DFT results

* SrAuIn (Pnma), r2SCAN structure, axes b < a < c: r2SCAN + SOC + Boltzmann transport with a constant relaxation time (remark: the same calculation in r2SCAN missed its lab check on Hall coefficients for a constant mean free path; the mean Hall coefficient's sign depends on the scattering that is assumed) ordinary Hall coefficient R_0 at 295 K in a weak field parallel to a (negative for electron-like carriers) 7.51 ×10⁻¹⁰ m³/C, ordinary low-field Hall coefficient R_H for B ∥ b at 295 K (negative for electrons) -7.23 ×10⁻¹⁰ m³/C, ordinary part of the weak-field Hall coefficient at 295 K for H//c (R_H < 0 if electron-like) 3.33 ×10⁻¹⁰ m³/C, orientation-averaged normal Hall coefficient at 295 K (low field, negative for n-type conduction) 1.20 ×10⁻¹⁰ m³/C
* gas-phase DEA reaction WCl₆ + e⁻ → WCl₅ + Cl⁻: ωB97M-V//ωB97X-D3(BJ) (remark: not checked against measurements) thermochemical threshold E_th(0 K) -1.73 eV
* amorphous InGaZnO4 of low density (4.75 g/cm³), Ga atom (neighbours O at 1.81, 1.83, 1.94 and 1.97 Å; nearest metal Zn at 2.87 Å), defect-free, quenched sample 7: r2SCAN ΔSCF (remark: not checked against measurements; a learned potential made the glass) ΔE_B(Ga 2p) with respect to the pristine-film Ga average 0.31 eV
* aqueous-phase deprotonation reaction [Ni(C₂H₇NO)(H₂O)₄]²⁺ → [Ni(C₂H₆NO)(H₂O)₄]⁺ + H⁺, ligand, in any protonation state: ethanolamine: ωB97M-V/SMD//B3LYP-D4 with 12 explicit outer waters (remark: this method missed its lab check; the method's mean absolute error on like measurements is 1.6 log units; a structure keeps a stray imaginary mode) pKa (25 °C) 8.0, ΔG°_rxn(25 °C) 45.5 kJ mol⁻¹
* Cd–F bond cleavage on electron attachment to gas-phase CdF giving F⁻ and neutral Cd: CCSD(T)//ωB97X-D3(BJ) (remark: not checked against measurements) thermochemical threshold E_th(0 K) -0.90 eV
* Ba-doped antipolar orthorhombic Pbca HfO₂ with 3.12% Ba on the cation sites and 1.56% charge-compensating O vacancies on the O sites, stress-free, Hf₃₁BaO₆₃ SQS supercell, one configuration: r2SCAN+rVV10 volume per cation site 33.28 Å3
* gaseous RhF3, name: rhodium trifluoride: ωB97X-D3(BJ) minimum Rh–F distance between central atom and ligand 1.814 Å, longest center-to-ligand Rh–F distance 1.844 Å, F-Rh-F bond angle (min.) 99 deg, maximum F-Rh-F angle 162 deg
* α-quartz silicon dioxide, interstitial Ir atom (Irᵢ), charge +1, spin 1, about C2 symmetry, nucleus: O with 2 Si at 1.61 to 1.62 Å, 3.59 Å from the atom with the most spin, mean of 2 alike: r2SCAN on HSE06 geometries (remark: in a test radical the isotropic part was over 25% off the all-electron value) isotropic ¹⁷O HFCC -0.82 MHz, ¹⁷O anisotropic hfi parameter (A∥ − a)/2 -0.32 MHz
* NH₂OH + Si(NH₂)(NHSiH₃)₃ → NH₃ + Si(ONH₂)(NHSiH₃)₃ (in water), 1 M undissociated species in pure water, implicit solvent only: PBE0-D3(BJ)/SMD//B3LYP-D4 (remark: checked against only a few measurements) free energy of reaction ΔG_r (T = 25 °C) -35.3 kJ mol⁻¹
* Ga₂O₃ in the amorphous phase, O atom (bonded to 3 Ga; 3.93 Å from the defect) at an O vacancy (charge 0; the missing O was bonded to 3 Ga; nearest metals Ga at 1.4 Å, Ga at 1.6 Å, Ga at 2.1 Å, Ga at 3.0 Å and Ga at 3.4 Å): HSE06 on r2SCAN geometries (remark: such values missed their lab check; a learned potential made the glass) ¹⁷O QCC (C_Q) 4.39 MHz
* 2×1-reconstructed clean Ge(001), reaction Si2H6(g) → Si2H5* + H* (dissociative adsorption; Si2H5 goes to the Sn atom and H to the Ge atom) at neighbouring atoms of two dimers in one row (bare Ge and bare Sn), 2.56 nm² supercell: r2SCAN+rVV10 d_Si-Sn (new bond, final state) 2.58 Å, d_H-Ge (new bond, final state) 1.55 Å
* amorphous mixed oxide of indium, gallium and zinc in the atomic proportions 4:1:1, O atom (neighbours In at 2.05 Å (which has 5 O), In at 2.11 Å (6 O), In at 2.22 Å (6 O)), undefected host, quenched structure no. 2, broadening width 1 eV, energies corrected to reproduce the experimental peak in ZnO: r2SCAN with half a core hole (remark: not checked against measurements; a learned potential made the glass) O K-edge XANES peak height (absolute cross section, peak 1 of 3) 0.94 Mb, O K-edge XAS intensity at the top of peak 2 of 3 (as a cross section) 0.92 Mb, O K-edge NEXAFS cross section at the 3rd of 3 maxima 0.39 Mb
* Ir(211) with a 1,5-cyclooctadiene adlayer, 1.09 nm² cell, cod: 1,5-cyclooctadiene: rev-vdW-DF2 (remark: not checked against measurements; a forced packing, past saturation) average adsorption energy per adsorbate at a coverage of 3.7 nm⁻² (negative if bound) -1.55 eV
* Si(100)-(2×1) with the dangling bond of each dimer atom saturated by H, band of the antisymmetric deformation of CH3 bonded to C (mixed with the scissor of CH2 bonded to C and N; antisymmetric deformation of CH3 bonded to N; 7 modes per cell) at the reacting site after the step Si-H* + Hf(NEtMe)4 → Si-Hf(NEtMe)3* + HNEtMe, 1.2 nm² surface cell: PBEsol (remark: not checked against measurements; the product may have lower forms; rough, from few k-points) in-plane infrared intensity I_x + I_y per cell 100 km/mol
* β-Si3N4(0001) with 6.0 OH and 6.0 NH per nm², reaction O-H* + Mo(NtBu)2(NMe2)2 → O-Mo(NtBu)(NHtBu)(NMe2)2* (Mo(NtBu)2(NMe2)2 = bis(tert-butylimido)bis(dimethylamido)molybdenum), 1.50 nm² cell: optB88-vdW//r2SCAN+rVV10 (remark: r2SCAN+rVV10 missed its lab check on barriers; a lower path may exist; the slab has a lower form) transition-state energy relative to the adsorbed state 0.55 eV, apparent activation energy relative to the separated reactants -0.76 eV
* Mo/N-terminated β-Mo₂N(001) with adsorbed Mo(NH₂)I₃: RPBE//rev-vdW-DF2 (remark: the same calculation in rev-vdW-DF2 missed its lab check; the program warned about an electronic state; close to its periodic image, so may depend on the cell's size; some starts fell apart, so it may be short-lived) energy of formation from Mo(s), HI(g), NH₃(g) and H₂(g) -4.24 eV
* TiN(001)/amorphous Al₂O₃/TiN(001) with an excess of 5.2 O atoms nm⁻², H on O's site (1.8 Å into the amorphous Al2O3 from the electrode's outer plane; nearest its centre are H at 0.0 Å, Al at 1.7 Å and Ti at 2.0 Å) in a stack: PBEsol on r2SCAN geometries (remark: atoms' shifts narrowly missed their lab check; one small model of the interface; the stack has a lower, rebuilt form) initial-state shift in the 2p binding energy of one titanium atom caused by the defect centered 3.4 Å away -0.02 eV, initial-state shift in the 2p binding energy of one titanium atom caused by the defect centered 3.5 Å away 0.12 eV
* the gas-phase dissociation Ga(acac) → Ga + acac, acac: acetylacetonato: B2GP-PLYP-D3(BJ)//ωB97X-D3(BJ) (remark: not checked against measurements) bond dissociation energy (BDE) at 0 K 4.48 eV
* Σ61 (954)[-111] symmetric tilt grain boundary in bcc W: RPBE (remark: the same calculation in r2SCAN missed its lab check) GB energy 1.721 J/m²
* the aqueous cleavage of the Al-As bond of AlCl2(H2O)-AsH2 (a cluster model of AlAs) by acid hydrolysis with H3O⁺, 3 further explicit waters, etchant at 1 mol/L, hydrolysis: ωB97M-V/C-PCM//B3LYP-D4 (remark: this method missed its lab check; the metal has fewer neighbors than in many solids, so may react far more easily than its film; the metal may hold too few waters; ωB97M-V's barriers on metals are below measured ones) Gibbs free energy barrier at 25 °C (largest rise from the reactants or any preceding minimum) 49.8 kJ mol⁻¹, log₁₀(k_TST/s⁻¹) per bond (25 °C, [etchant] = 1 M) 4.1
* Mo₆SnSe₈ (R3̄), relaxed using the r2SCAN functional: r2SCAN a-axis ρ₀λ figure of merit in the constant-mean-free-path approximation 69.7 ×10⁻¹⁶ Ω m², resistivity–mean free path product for transport along c, constant-λ approximation 45.0 ×10⁻¹⁶ Ω m², ρλ product (constant mean free path, from the direction-averaged conductivity) 58.9 ×10⁻¹⁶ Ω m²
* 3C-silicon carbide (F4̄3m), H atom occupying a C lattice site (H_C): HSE06 (remark: a further charge may be stable) highest stable defect charge state 3 e, minimum stable charge state 0.00 e
* an extra Al atom in amorphous SiOₓ with x = 1.5, charge +3, Fermi level at mid-gap, mean over cells' lowest sites: HSE06 on r2SCAN geometries (remark: not checked against measurements; the glass is a bond-switching model) solution energy relative to an isolated Al atom 2.21 eV
* Si₂N₂O glass, reaction Si-N + H2 → Si-H + H-N of one molecule with one Si-N bond, at one 1.69 Å bond picked as typical, with the attacked Si bonded to 1 O and 3 N, and the leaving N to 3 Si at angles of 90° and 156° to the bond, with the molecule beside it, before it reacts: r2SCAN+rVV10 (remark: a learned potential made the glass) Bader charge on Si at the site of attack 3.15 e, Bader charge q(N) of the leaving atom -2.32 e, q_Bader(attacking H of the molecule) 0.02 e, transferred-H Bader charge -0.02 e